Simulation summary

According to HSE06, rhombohedral NaLaCu2I6 in R-3 has an enthalpy of formation of -1.16 eV/atom.

According to r²SCAN, rhombohedral CuGeF6 in R-3 has an enthalpy of formation of -2.31 eV/atom.

According to r²SCAN, hexagonal Hf6RuTeSe in P-6 has an enthalpy of formation of -0.59 eV/atom.

At the LDA level, tetragonal ordered FeRu2In0.5Ga0.5 in P4/mmm shows an enthalpy of formation of 0.07 eV/atom.

According to SG4, Pt8Sn in I4/mmm has an enthalpy of formation of -0.18 eV/atom.

According to optB88-vdW, monoclinic SnSi5 in P2/c (remark: doubtful: it includes the strain energy of another functional's geometry) has an enthalpy of formation of 0.11 eV/atom.

At the PBEsol level, Ba2ZnAsBi in Cmc21 shows an enthalpy of formation of -0.80 eV/atom.

According to PET-OMat-S (machine-learned potential), rhombohedral Co2Pt5Ru3Si5 in R3m has an enthalpy of formation of -0.01 eV/atom.

At the BEEF-vdW level, monoclinic ZrPtNi3Pd in Cc (remark: doubtful: it includes the strain energy of another functional's geometry) shows an enthalpy of formation of -0.45 eV/atom.

According to r2SCAN+SOC, triclinic ScAl5As5Se in P1 (remark: doubtful: it includes the strain energy of another functional's geometry) has an enthalpy of formation of -0.54 eV/atom.

At the MACE-MPA-0 (machine-learned potential) level, cubic Sr3PbO4 in Pm-3m shows an enthalpy of formation of -2.44 eV/atom.

At the PET-OMat-S (machine-learned potential) level, tetragonal RePd5Sn in P4/mmm shows an enthalpy of formation of -0.06 eV/atom.

According to r²SCAN, LuFeSi in P-62m (remark: doubtful) has an enthalpy of formation of -0.54 eV/atom.

At the PET-OMat-S (machine-learned potential) level, triclinic Cu2ZnGeS2Se2 in P1 shows an enthalpy of formation of -0.41 eV/atom.

According to r²SCAN, orthorhombic NiPtSn8 in C222 has an enthalpy of formation of -0.11 eV/atom.

At the vdW-DF-C09 level, orthorhombic ordered Sn0.25Ge0.75Se0.75Te0.25 in Amm2 (remark: doubtful: it includes the strain energy of another functional's geometry) shows an enthalpy of formation of -0.30 eV/atom.